First-principles data

crystal; case; functional; remark; result
unpassivated (110) face of rutile-structured GeO2; ordered monolayer of the carboxylic acid C9H18O2 (R-COOH → RCOO* + H*, R = octyl, H* on a surface anion), coverage 2.8 molecules nm⁻², 1 per surface cell; optB88-vdW on rev-vdW-DF2 geometries; "not checked against measurements; sensitive to the slab's thickness"; reaction energy per molecule relative to the uncoated surface and gas-phase molecules (negative = favorable) -2.86 eV
(111) face of bare aluminum; ordered monolayer of the phosphonic acid C18H39O3P (R-PO(OH)2 → RPO3* + H2, R = octadecyl), coverage 4.15 molecules nm⁻², 2 per surface cell; rev-vdW-DF2; "not checked against measurements; a thicker slab binds a little more weakly"; "reaction energy per molecule relative to the uncoated surface and gas-phase molecules (negative = favorable) -4.67 eV; areal reaction energy ΔE/A (uncoated surface and gas as reference, ΔE < 0 favorable) -19.4 eV/nm²"
clean wz-ZnO(10-10) surface; ordered monolayer of the sulfonic acid C10H5F17O3S (R-SO3H → RSO3* + H*, R = 1H,1H,2H,2H-perfluorodecyl, H* on a surface anion), coverage 1.99 molecules nm⁻², 1 per surface cell; r2SCAN+rVV10 on rev-vdW-DF2 geometries; not checked against measurements; reaction energy per molecule relative to the uncoated surface and gas-phase molecules (negative = favorable) -3.78 eV
(111) face of bare platinum; ordered monolayer of the alkyne C20H38 (R-C≡CH → RCC* + ½ H2, R = octadecyl), coverage 3.75 molecules nm⁻², 1 per surface cell; BEEF-vdW on rev-vdW-DF2 geometries; not checked against measurements; "reaction energy per molecule relative to the uncoated surface and gas-phase molecules (negative = favorable) -1.95 eV; Φ_bare 5.93 eV"
(10-10) face of bare ruthenium; ordered monolayer of the amine C4H11N (R-NH2 → RNH2*, R = butyl), coverage 4.36 molecules nm⁻², 1 per surface cell; r2SCAN+rVV10 on rev-vdW-DF2 geometries; not checked against measurements; "reaction energy per molecule relative to the uncoated surface and gas-phase molecules (negative = favorable) -1.64 eV; Φ_bare 4.84 eV"
(111) face of bare rhodium; ordered monolayer of C6H6O (R-OH → RO* + ½ H2, R = phenyl), coverage 4.6 molecules nm⁻², 2 per surface cell; BEEF-vdW on rev-vdW-DF2 geometries; not checked against measurements; "reaction energy per molecule relative to the uncoated surface and gas-phase molecules (negative = favorable) 0.02 eV; Φ_bare 5.36 eV"
bare rutile SnO2(110); ordered monolayer of the thiol C6H5F9S (R-SH → RS* + H*, R = 1H,1H,2H,2H-perfluorohexyl, H* on a surface anion), 1.86 molecules per nm², 2 per cell; optB88-vdW on rev-vdW-DF2 geometries; "not checked against measurements; sensitive to the slab's thickness"; reaction energy per molecule relative to the uncoated surface and gas-phase molecules (negative = favorable) -2.63 eV
bare tetragonal SrTiO3(001), TiO2-ended; ordered monolayer of the sulfonic acid C4H10O3S (R-SO3H → RSO3* + H*, R = butyl, H* on a surface anion), coverage 2.2 molecules nm⁻², 2 per surface cell; rev-vdW-DF2; not checked against measurements; "reaction energy per molecule relative to the uncoated surface and gas-phase molecules (negative = favorable) -2.96 eV; areal reaction energy ΔE/A (uncoated surface and gas as reference, ΔE < 0 favorable) -6.5 eV/nm²"